Simulation summary

| Compound | Symmetry | Functional | Remark | Magnetic moment [μB/atom] | experiment |
|---|---|---|---|---|---|
| hexagonal YV4S8 | No. 194 | r²SCAN | the magnetic order is undecided | 0.0 | - |
| monoclinic Bi2Se3 | No. 12 | r2SCAN+D4 | - | 0.0 | - |
| rhombohedral Ga2(CN2)3 | No. 167 | r2SCAN+rVV10 | - | 0.0 | - |
| trigonal FePo2 | No. 164 | r2SCAN+rVV10 | - | 0.0 | - |
| monoclinic VZnC | No. 12 | r²SCAN | - | 0.0 | - |
| FeScSe3 | I41/amd | r2SCAN+rVV10 | - | 0.0 | - |
| trigonal FeGaAlRhO6 | No. 156 | HSE | - | 0.0 | - |
| orthorhombic Co2As | No. 62 | r²SCAN | - | 0.0 | - |
| orthorhombic LiMnTe2 | No. 60 | r²SCAN | - | 1.0 | - |
| tetragonal FeAl2B2 | No. 127 | GGA-PBEsol | - | 0.0 | - |
| CuNi2CrO6 | P1 | r2SCAN+U | the magnetic order is undecided | 0.1 | - |
| rhombohedral BeB2O4 | No. 148 | r²SCAN | - | 0.0 | - |
| hexagonal AlMoO3 | No. 194 | r2SCAN+U | - | 0.0 | - |
| Y2NiSiO6 | P21/c | HSE | the magnetic order is undecided | 0.0 | - |
| NiPt | R-3m | r²SCAN | the magnetic order is undecided | 0.6 | NiPt (disordered, Fm-3m): saturation moment per atom = 0.25 μB (disordered, vibrating sample magnetometer) |
| orthorhombic Ni2Pd5Cu4Au | No. 51 | r²SCAN | the magnetic order is undecided | 0.0 | - |
| Zr2MnRu | Fm-3m | r²SCAN | - | 0.6 | - |
| orthorhombic Li2MoTe3 | No. 28 | r²SCAN | - | 0.0 | - |
| tetragonal AgPt2S3 | No. 131 | r²SCAN | - | 0.0 | - |
| tetragonal In4SnSb2Se | No. 121 | r2SCAN+rVV10 | - | 0.0 | - |
| trigonal MnFeSc2O6 | No. 150 | r2SCAN+U | the magnetic order is undecided | 0.3 | - |
| Nd2EuVSe6 | Pnn2 | r²SCAN | 4f moments left out; the magnetic order is undecided | 0.4 | - |
| Bi3O2Se3 | I4/mmm | r2SCAN+D4 | - | 0.0 | - |
| HgMoSe2 | R3m | r2SCAN+rVV10 | - | 0.0 | - |